PET-MAD-S 1.6 (machine-learned potential) run on Mo, zirconium at a substitutional site (ZrMo), sublattice concentration 1/32 finished: substitution energy E_sub = -0.24 eV
DFT (PBEsol) run on B1 InN, magnesium-for-indium substitution (MgIn), sublattice concentration 1/16 finished: calculated occupied-unoccupied gap = 0.000 eV